P diffusion along the coherent interface of Rh(111) with Ru(0001), matched at 1:1 surface cells, rotated by 0°, Ru strained by -0.6% and -0.6%
functional: r²SCAN
remark: this method missed its lab check; an idealized interface
diffusion barrier of the P_RhV_Rh pair along [1̄01]: 0.62 eV
diffusion barrier of the P_RhV_Rh pair along [12̄1]: 0.62 eV
activation energy for migration of the P interstitial or interstitialcy along [1̄01]: 1.99 eV
activation energy for migration of the P interstitial or interstitialcy along [12̄1]: 1.99 eV